| Crystal | Symmetry | System | Theory | Remark | Result |
|---|---|---|---|---|---|
| abstraction reaction SiH₃I + H → SiH₃ + HI in the gas phase | - | - | transition-state theory with Eckart tunneling on CCSD(T)//ωB97X-D3(BJ) | this method's rates of abstraction were about tenfold off measurements; its basis overbinds saddles with such heavy atoms, so the barrier is probably too low | log10 of the bimolecular rate constant in cm³/(molecule·s) at 100 °C (high-pressure limit) -13.1; log10 of the bimolecular rate constant in cm³/(molecule·s) at 200 °C (high-pressure limit) -12.3; log10 of the bimolecular rate constant in cm³/(molecule·s) at 300 °C (high-pressure limit) -11.8; log10 of the bimolecular rate constant in cm³/(molecule·s) at 400 °C (high-pressure limit) -11.5 |
| single Nb atom on freestanding pristine monolayer InSe | - | at the site where it adsorbs | r²SCAN+rVV10 | this method missed its lab check | atom-to-midplane distance of the sheet 3.69 Å |
| reaction Cu(dmap)2* → Cu(dmap)* + dmap* on Al-terminated θ-CuAl2(001) precovered with 15.9 Al per nm² | - | 1.83 nm² cell, dmap: 1-dimethylamino-2-propoxide | harmonic transition-state theory on rev-vdW-DF2 | this method missed its lab check on clean surfaces' barriers; the surface itself rearranges; may be too fast, as any rise to the separated fragments isn't counted | log10 of the reaction probability per gas-surface collision at 300 °C 0.0 |
| NO adlayer on the Si-terminated TiSi(210) surface (b < c < a) | - | in-plane cell area 0.97 nm² | r²SCAN+rVV10//rev-vdW-DF2 | not checked against measurements; the surface itself rearranges; at best metastable in rev-vdW-DF2 | adsorption energy per adsorbate averaged over the adlayer, 12.3 per square nanometre, negative if bound -2.14 eV |
| clean Ru(0001) | - | reaction AlCl3 → AlCl2* + Cl* at a full inhibitor layer of (dimethylamino)trimethylsilane (bound by SiMe3(NMe2) → SiC5H14N* + ½ H2; 1.9 per nm²), A = 1.57 nm² per cell | r²SCAN+rVV10 | the inhibitors move aside, over an unknown barrier | reacting Al–Cl bond distance at the saddle point 2.63 Å; reacting Al–Ru bond distance at the saddle point 2.95 Å; reacting Cl–Ru bond distance at the saddle point 2.50 Å |
| TiN (titanium nitride) | Fm-3m | suspended (100)-oriented film, 1.48 nm in thickness,, 7-atomic-layer-thick film | PBEsol on rescaled r²SCAN geometries | - | N(E_F) 0.432 states/(eV atom) |
| beta-silicon nitride | P6₃/m | niobium dopant on a silicon site | DD-RSH-CAM | less sure for a partly filled d or f shell; an unsure finite-size correction; the carriers may be the host's own; a charge may not be stable; this method missed its lab check | E(4−/5−) - E_VBM 6.49 eV; E_CBM - E(4−/5−) 0.39 eV |
| β-gallium oxide | - | carbon dopant on an oxygen site adjacent to a germanium dopant on a gallium site, charge +1, on the O site with 3 Ga at 1.84 to 1.94 Å and the Ga site with 4 O at 1.84 to 1.87 Å, atom: Ga with 5 O at 1.95 to 2.20 Å and 1 C at 2.00 Å, 2.0 Å from the defect | HSE06 ΔSCF on r²SCAN geometries | such values missed their lab check, which had only other elements | Ga 2p XPS chemical shift vs. the equivalent site in the defect-free crystal -0.10 eV; Ga 2p BE shift referenced to the mean over Ga sites in the pristine host -0.14 eV |
| a-Al₂O₃ with OH coverage of 7.2 nm⁻² | - | Cl atom (bonded to Si; one of 2 alike) of intact adsorbed SiHCl3, coverage = 0.90/nm2 | r²SCAN ΔSCF on r²SCAN+rVV10 geometries | not checked against measurements; one small patch, and a learned potential made the glass; the surface is metastable, as it has a lower form; at best metastable, as a reacted form is lower; a bond of the surface opens | Cl 2p3/2 binding energy shift relative to Cl bonded to Si in gas-phase SiHCl₃ -1.76 eV; initial-state Cl 2p3/2 chemical shift referenced to Si-bonded Cl in the free SiHCl₃ molecule -0.85 eV; final-state contribution to the Cl 2p3/2 core-level shift relative to Cl bonded to Si in gas-phase SiHCl₃ -0.91 eV |
| gaseous TeH(SiMe3) | - | name: hydrido(trimethylsilyl)tellurium | ωB97M-V without VV10//ωB97X-D3(BJ) | - | molecular dipole moment 1.95 D |
| dehydrated a-SiO₂ (strained, exposed Si sites, 1.4 free OH nm⁻²) | - | C atom (in C8H24N4Ta; bonded to 3 H and N; one of 8 alike) of reacted Ta(NMe2)5 (split into C8H24N4Ta (on O) and C2H6N (on Si)), coverage = 0.69/nm2 | r²SCAN on r²SCAN+rVV10 geometries | one small patch, and a learned potential made the glass; the surface is metastable, as it has a lower form; other products may be lower | Bader charge on C in the ground state 0.35 e; Bader charge of C with the core hole (hole charge included) -0.77 e; screening electrons gained by the adsorbate with the core hole (Bader count, which overstates charge transfer) 0.09; highest minus lowest initial-state C 1s core-level shift (CLS) among like atoms 0.74 eV |
| 8-layer stack of BN in Ab Bc Ca Ab Bc Ca Ab Bc stacking | - | sites labeled bottom to top, uppercase for anions and lowercase for cations | r²SCAN+rVV10 | not checked against measurements | calculated E_g 4.15 eV |